DFT results

Crystal, Case, Method, Remark, 298 K reaction enthalpy [eV]
overall reaction RuCl4(g) + (2/3) B2H6(g) = Ru(s) + (4/3) BCl3(g) + 2 H2(g), -, CCSD(T) with measured sublimation enthalpies, -, -4.84
reaction Mo(acac)3(g) + 15/4 CH3OH(g) → Mo(s) + 39/4 CO(g) + 9 CH4(g), acac: acetylacetonate, ωB97M(2) with measured sublimation enthalpies, the same calculation in ωB97M-V missed its lab check, 2.03
reaction Rh(EtCp)(cod)(g) + 0.9911 chd(g) → Rh(s) + 2.743 cyclo[C(CHCH3)CHCHCHCH](g) + 1.746 CH4(g), "chd: 1,3-cyclohexadiene, cod: 1,5-cyclooctadiene", ωB97M(2) with measured sublimation enthalpies, the same calculation in ωB97M-V missed its lab check, 1.58
the reaction IrH(PF3)4(g) + 1/16 chd(g) → Ir(s) + 4 PF3(g) + 3/8 CH4(g), "chd: 1,3-cyclohexadiene", ωB97M(2) with measured sublimation enthalpies, the same calculation in ωB97M-V missed its lab check, 2.70